Calculations on Ag₂CdSnSe₂Te₂ (Fmm2) with PET-OMAD-S (machine-learned potential) yield a bulk elastic modulus of 46 GPa.

With DFT-r2SCAN, we obtain for MgV₄InN₂ (P6̄m2) a ΔH_f of -0.7 eV/atom.